{"formula": "Ca3Zn2Sb4", "sg": "C2/m", "xc": "r²SCAN+rVV10", "interband ε2 (3 eV)": 16, "interband ε2 (5 eV)": 8.0}
{"formula": "orthorhombic PSeCl9", "sg": "Ima2", "xc": "r²SCAN+rVV10", "field gradient Vzz (P) [×10²¹ V/m²]": 0.73, "field gradient's asymmetry (P)": 0.69}
{"formula": "monoclinic Ca8MgPd2", "sg": "C2/m", "xc": "r2SCAN", "electrons per atom (filled shells, Pd 4d)": 9.7, "band centre from the Fermi level (filled shells, Pd 4d) [eV]": -3.00}
{"formula": "K2AgCeCl8", "sg": "P-1", "xc": "r²SCAN+rVV10", "nearest neighbours (Ag–Cl) [Å]": 2.39, "nearest neighbours (Ce–Cl) [Å]": 2.60, "nearest neighbours (K–Cl) [Å]": 3.04}
{"formula": "monoclinic FeV2O6", "sg": "C2/m", "xc": "r²SCAN+U", "mean Bader basin volume (Fe) [Å³]": 9.7, "mean Bader basin volume (V) [Å³]": 6.7, "mean Bader basin volume (O) [Å³]": 13.1}
{"formula": "cubic Sc2RhCu", "sg": "Fm-3m", "xc": "r2SCAN", "states at the Fermi level [per eV per atom]": 0.60}
{"formula": "orthorhombic Nb12IrGa3", "sg": "Pmmm", "xc": "r2SCAN", "width of hyperbolic range [eV]": 0.00, "mean interband ε2 from 800 to 2500 nm": 62}
{"formula": "CsBeAs", "sg": "C2/m", "xc": "r²SCAN+rVV10", "electron mass (along b) [m_e]": 0.45, "electron mass (at 15° from the normal to the bc plane) [m_e]": 0.81, "electron mass (at 15° from c) [m_e]": 2.6}
{"formula": "orthorhombic TlThBr5", "sg": "Immm", "xc": "r²SCAN+rVV10", "volume [Å³/atom]": 45.8}
{"formula": "orthorhombic SrAu2Ge", "sg": "Cmcm", "xc": "r2SCAN", "calculated band gap with spin-orbit coupling [eV]": 0.00}
{"formula": "Sc8C3O3N", "sg": "R-3m", "xc": "r2SCAN", "colour CIELAB (L*)": 63, "colour CIELAB (a*)": -1, "colour CIELAB (b*)": -3, "colour CIELAB (C*)": 3}
{"formula": "monoclinic KZnBr3·2H2O", "sg": "P21/c", "xc": "r2SCAN", "elastic constant (C46) [GPa]": 0.4}
{"formula": "monoclinic CrNi3Pd4", "sg": "C2/m", "xc": "r2SCAN", "mean Bader basin volume (Cr) [Å³]": 10.3, "mean Bader basin volume (Ni) [Å³]": 11.3, "mean Bader basin volume (Pd) [Å³]": 15.7}
{"formula": "rhombohedral TiW7", "sg": "R-3m", "xc": "r2SCAN", "unscreened plasma energy of free electrons [eV]": 5.57, "least unscreened plasma energy over polarisations [eV]": 5.49, "lowest plasmon [eV]": 10.39, "plasmonic quality −ε1/ε2 at 633 nm": 0.10, "sunlight absorbed by an opaque piece [%]": 37, "daylight through a 10 nm film [%]": 19}
{"formula": "tetragonal SrNbO2N", "sg": "I4/mcm", "xc": "r²SCAN shifted to the HSE06 gap", "refractive index at 589 nm (across c)": 2.40, "refractive index at 589 nm (along c)": 4.47}
{"formula": "Tc6PdPt", "sg": "P-6m2", "xc": "r2SCAN", "electrons per atom (filled shells, Tc 4d)": 6.0, "band centre from the Fermi level (filled shells, Tc 4d) [eV]": -3.08, "electrons per atom (filled shells, Pd 4d)": 9.1, "band centre from the Fermi level (filled shells, Pd 4d) [eV]": -4.16, "electrons per atom (filled shells, Pt 5d)": 8.7, "band centre from the Fermi level (filled shells, Pt 5d) [eV]": -4.49}